When intact Si–Si bond close to the SiO2/Si(001) interface (0.2 Å into the amorphous SiO2 from interface 2, total charge 0, reaction: Si-Si + HF → Si-F + H-Si) is calculated with DFT-HSE06 (remark: one path at one site in one model; not checked against measurements), the ΔE = E_final − E_initial is -1.16 eV.